underdense amorphous InGaZnO4 of density 5.24 g/cm³, O atom (bonded to 2 In and 2 Zn at 1.94 to 2.17 Å), defect-free quenched configuration #3 / DFT (r2SCAN) (remark: such values missed their lab check; a learned potential made the glass) / quadrupole coupling C_Q of ¹⁷O: 1.84 MHz / field-gradient asymmetry η: 0.71